{"compound": "tetragonal Cu6TaNbTe8 (copper tantalum niobium telluride)", "space_group": "P-4m2, No. 115", "method": "HSE06", "calculated band gap [eV]": 1.56}